Calculated properties

formula & symmetry & system & theory & distance from the Br atom to its nearest neighbour, Al (charge +2) [Å] & displacement of the Br atom from the lattice site (charge +2) [Å] \\
\hline
YAl3N4 & Cm & Br on N's site, an ordered alloy, on the 2a site with 4 Al neighbours at a mean 2.02 Å & r2SCAN meta-GGA & 2.48 & 0.08 \\